Calculated properties

At the r2SCAN-D4//ωB97X-D3(BJ) level, the PdO + O⁺ + 2e⁻ channel in the electron ionization of gas-phase PdO2 (remark: not checked against measurements; a ground state's spin is unsure) shows a thermodynamic threshold energy at 0 K of 16.96 eV.